Simulation summary

Compound; System; Method; Remark; Net Ru growth per cycle (400 °C) [atoms/nm²]
thermal ALD of Ru on Ru(0001) from Ru(cymene)(chd), then N2O; doses: 10 Pa for 2 s then 100 Pa for 10 s, with 5 s purges, chd: 1,3-cyclohexadiene, cymene: p-cymene; a mean-field microkinetic model on optB88-vdW//rev-vdW-DF2 (worse than guessing on published processes); "this model missed its lab check; the model has no sink for the precursor's carbon, so any that stays limits growth; self-limited growth"; 1.6